DFT results

When a Mn atom occupying a Si lattice site (MnSi) in 4H-carborundum (P63mc, hexagonal) (4H polytype, charge -1, spin 2, on the quasi-cubic site of Si, about Cs symmetry, nucleus: C with 3 Si at 1.85 to 1.87 Å and 1 Mn at 2.01 Å, 2.01 Å from the atom with the most spin) is calculated with DFT-HSE06, the ¹³C Fermi contact term a is -18.2 MHz, the ¹³C anisotropic hyperfine parameter b (A∥ = a + 2b) is -3.01 MHz, the integrated spin magnetization in the atom's Voronoi volume is -0.143 electrons, the atomic s spin population ρ_s (PAW sphere) is -0.014 electrons and the p-orbital spin population in the atom's PAW sphere is -0.100 electrons.